We ran DD-PBE0 on HSE06 geometries on the Ga-Mg pair (Ga_In–Mg_In) in bixbyite In₂O₃ (charge 0, spin 1/2, on the In site with 6 O at a mean 2.18 Å and the In site with 6 O at a mean 2.19 Å, about C1 symmetry, nucleus: In with 6 O at 2.11 to 2.33 Å, 2.33 Å from the atom with the most spin) (remark: a lower, rearranged state exists) and found that its quadrupole coupling eQVzz/h of ¹¹⁵In is 193 MHz and its net spin on the atom (in its Voronoi cell) is -0.005 electrons.